1. low-density amorphous InGaZnO4 (4.75 g/cm³), O atom (bonded to 2 In and 1 Ga; 3.97 Å from the defect) at interstitial H (charge -1; as a hydroxyl; nearest metals Zn at 2.4 Å, In at 2.7 Å, Ga at 3.0 Å, Zn at 3.4 Å and Zn at 4.0 Å): HSE06 on r2SCAN geometries (remark: such values missed their lab check; a learned potential made the glass; metals trap two of the electrons, and in HSE06 such forms are almost never as stable as charge +1; includes a lasting rearrangement of the glass) quadrupole coupling C_Q of ¹⁷O 4.05 MHz